When GeO2(101) [P42/mnm]/SrAu2O4(110) [I41/a] is calculated with r2SCAN+rVV10 with HSE06 band edges, the VBO (film − the substrate) is -0.647 eV and the CBO (film − the substrate) is -0.0257 eV.

When Ba4Sb2O(101) [I4/mmm]/Si2N2O(110) [Cmc21] is calculated with r2SCAN+rVV10 with HSE06 band edges, the VBO (film − the substrate) is 2.82 eV and the CBO (film − the substrate) is -2.87 eV.

We ran r2SCAN+rVV10 with HSE06 band edges on BaCu4S3(011) [Cmcm]/La2O2Te(103) [I4/mmm] and found that its VBO (film − the substrate) is 0.526 eV and its CBO (film − the substrate) is -1.22 eV.

We ran r2SCAN+rVV10 with HSE06 band edges on LiH(100) [Fm-3m]/Bi2In4S9(100) [P21/m] and found that its VBO (film − the substrate) is 1.83 eV and its CBO (film − the substrate) is 3.49 eV.